First-principles data

1. Cs2CaHgBr6 (Fm-3m): r²SCAN+rVV10 density 4.64 g/cm^3, formation energy with respect to competing phases 25 meV atom⁻¹, E_coh per atom 3.04 eV/atom